DFT results

## PtCrF₆ (space group P1̄, triclinic), magnetic moments reversed on every other (010) plane
PBEsol results
volume: 12.3 A^3/atom

## GaNiLa₂O₆ (space group C2/m, monoclinic), ferromagnetically ordered
r2SCAN results
ΔE_f: -2.75 eV per atom

## NiCo (space group Pmma, orthorhombic), at p = 5 GPa
HSE12 results
total magnetic moment per atom: 1.33 μ_B/atom
expt.: Co0.5Ni0.5 (alloy, fcc, Fm-3m) at ambient pressure: saturation moment per atom 1.173 μB (298 K)

## CuAuPt₄Co₂ (space group P4mm, tetragonal)
PBEsol results
bulk elastic modulus: 237 GPa

## CB₄Cl₆O (space group R3m, rhombohedral), at p = 1.5 GPa
HSE06+D3 results
remark: without LO-TO splitting
maximum zone-center phonon frequency (no LO-TO splitting): 2264 cm^-1

## Zn₃Mg₃S₅Se (space group P1, triclinic)
EV93 results
calculated direct band gap: 3.353 eV

## In3ScO6 (space group R-3), on the lattice of Y3ScO6
PBEsol results
hole effective mass m_h* harmonically averaged over directions: 2.200 mₑ
VRH shear modulus G: 52.19 GPa
isotropic Young's modulus in the Voigt–Reuss–Hill (VRH) scheme: 135.2 GPa
C11: 190.3 GPa
C12: 80.55 GPa

## MnI3 (space group P63/mcm)
r2SCAN+rVV10 results
total magnetic moment per atom: 1.00 μ_B/atom

## Pd₃W (space group Pm3̄n, cubic)
TASK results
density of states N(E) averaged over approximately E_F ± 0.2 eV: 0.320 states/eV per atom

## CuPt₃Ge₆ (space group R3̄m, rhombohedral)
r2SCAN results
a: 4.079 Å
c lattice constant: 36.52 Å
calculated density: 10.27 g cm⁻³
mean distance to the closest neighbouring atom: 2.562 Å
smallest first-neighbour distance of platinum: 2.518 Å
longest Pt–X distance (X = first-shell neighbor): 2.674 Å

## W₇Mo₂ (space group P3̄m1, trigonal)
BLYP results
density of states N(E) averaged over approximately E_F ± 0.2 eV: 0.528 states/eV per atom

## Ti3Mo5 (space group P4/mmm)
PET-OMAD-S (machine-learned potential) results
volume: 15.3 A^3/atom